First-principles data

formula, case, method, nuclear quadrupole coupling constant (NQCC) of gallium-69 [MHz], local spin population from Voronoi analysis [electrons]
hexagonal GaN, "nitrogen on the gallium site (N(Ga)), charge -1, spin 1/2, about Cs symmetry, nucleus: Ga with 4 N at 1.92 to 1.99 Å, 2.75 Å from the atom with the most spin, mean of 2 alike", DD-PBE0 on HSE06 geometries, 15.4, 0.024